Crystal	Space group	System	Functional	Mean atomic volume [Å^3/atom]
Ga4As3Bi	Amm2	Imm2 order	SevenNet-0 (machine-learned potential)	25.8